Calculated properties

At the HSE level, In₂Be₁₅Mg₇Te₂₄ (P1, triclinic) (carriers: both) shows a least vertical distance from the electrons' band to the next, near its edge, in HSE06 without spin-orbit coupling, up to 5 eV of 0.19 eV, a hole mass in HSE06 without spin-orbit coupling, in the lightest direction of 0.48 mₑ, a hole mass in HSE06 without spin-orbit coupling, in the heaviest direction of 1.79 mₑ, an assured density-of-states mass of the holes in HSE06 without spin-orbit coupling of 0.74 mₑ, a complexity factor of the holes in HSE06 without spin-orbit coupling of 1.0 and an assured complexity factor of the holes in HSE06 without spin-orbit coupling of 1.0.